{"compound": "otherwise hydrogen-terminated Si(001) 2x1 surface with rebonded SB-type steps", "system": "reaction PH2* + H* → PH* + H2(g) (elimination from an adsorbed fragment; the group's H leaves with the other site's H) at two neighbouring rebonded atoms at a step's foot (Si-PH2 and Si-H), surface supercell of 4.73 nm²", "method": "rev-vdW-DF2//r2SCAN+rVV10", "remark": "not checked against measurements; its electronic state is in doubt; the path's product lies well above the lowest; the saddle may be that of another motion", "reverse barrier from the adsorbed products [eV]": 0.03}